{"formula": "TaTiCo6", "sg": "P4/mmm", "xc": "LDA", "remark": "doubtful", "mean atomic volume [A^3/atom]": 11.0}
{"formula": "W3MoO12", "sg": "Pmm2", "xc": "PET-OMat-S (machine-learned potential)", "mean atomic volume [A^3/atom]": 14.3}
{"formula": "ordered Si₀.₅Ge₀.₅", "sg": "Pmma", "xc": "PET-MAD-S 1.6 (machine-learned potential)", "mean atomic volume [A^3/atom]": 21.4}
{"formula": "AgCuO₄", "sg": "Amm2", "xc": "PBEsol", "density of states N(E) averaged over approximately E_F ± 0.2 eV [states/eV per atom]": 0.713}
{"formula": "4H-SiC", "case": "under biaxial strain of +1.2% in the (0001) plane", "xc": "EDIP (force field)", "minimum optical phonon frequency ω_min at the Γ point (imaginary modes negative) [1/cm]": 203.8}
{"formula": "Sr₃VRu₂O₉", "sg": "P6₃/mmc", "xc": "PBE+U", "highest spin moment of any atom [μB]": 0.970}
{"formula": "In₃GaSe₂S₂", "sg": "R3m", "xc": "PBE+D3(BJ)", "directionally averaged hole effective mass (harmonic mean) [mₑ]": 0.219}
{"formula": "LaGdO2S", "sg": "P3m1", "xc": "HSE06", "net magnetization [Bohr magnetons per atom]": 1.40}